Computed values

According to rev-vdW-DF2, Zr$_{3}$TaSe$_{8}$ (space group P2/m) (remark: doubtful: it includes the strain energy of another functional's geometry) has a relative energy vs. R-3m ordering of 5.146 meV/atom.
According to SevenNet-0 (machine-learned potential), PbMgSSe (space group R3m) (R3m order with 50% unlike pairs) has a relative energy vs. R-3m ordering of -10.91 meV/atom.
At the WC level, Y2BiTe (space group Fd-3m) (remark: doubtful: it includes the strain energy of another functional's geometry) shows a relative energy vs. R-3m ordering of 0.064 meV/atom.
According to MACE-MPA-0 (machine-learned potential), LaTlS2 (space group R-3m) (P2/m order with 50% unlike pairs) has a relative energy vs. R-3m ordering of 0.000 meV/atom.
According to PET-OMat-S (machine-learned potential), Pb4STe3 (space group R-3m) (R3m order with 25% unlike pairs) has a relative energy vs. R-3m ordering of -0.087 meV/atom.
At the LDA level, ThBi (space group Pm-3m) (remark: doubtful: it includes the strain energy of another functional's geometry) shows a relative energy vs. R-3m ordering of -306.2 meV/atom.
At the RPA@r²SCAN level, La2PAs (space group P4/mmm) (remark: doubtful: it includes the strain energy of another functional's geometry) shows a relative energy vs. R-3m ordering of 6.986 meV/atom.
According to HSE06, SrScS2 (space group Imma) (P-1 order) (remark: doubtful: it includes the strain energy of another functional's geometry) has a relative energy vs. R-3m ordering of 78.66 meV/atom.
According to r2SCAN, copper indium diselenide (space group C2/m) (P2/m ordering, 50% unlike pairs) (remark: doubtful: it includes the strain energy of another functional's geometry) has a relative energy vs. R-3m ordering of 0.012 meV/atom.
At the SG4 level, La2AsBi (space group Fd-3m) (remark: doubtful: it includes the strain energy of another functional's geometry) shows a relative energy vs. R-3m ordering of 0.479 meV/atom.
At the HISS level, IrCo$_{2}$AgAl$_{4}$ (space group C2) (remark: doubtful: it includes the strain energy of another functional's geometry) shows a relative energy vs. R-3m ordering of -23.17 meV/atom.
At the LDA level, Au$_{2}$SnSb (space group Fd-3m) (remark: doubtful: it includes the strain energy of another functional's geometry) shows a relative energy vs. R-3m ordering of 1.577 meV/atom.
According to MACE-MPA-0 (machine-learned potential), HfTi$_{2}$Cr$_{2}$N$_{5}$ (space group R3m) (R3m ordering, 10% unlike pairs) (remark: not the ground state) has a relative energy vs. R-3m ordering of 10.10 meV/atom.
According to HSE06, Ba$_{4}$AgAu$_{2}$Bi (space group R3m) (R3m ordering, 75% unlike pairs) (remark: doubtful: it includes the strain energy of another functional's geometry) has a relative energy vs. R-3m ordering of 0.955 meV/atom.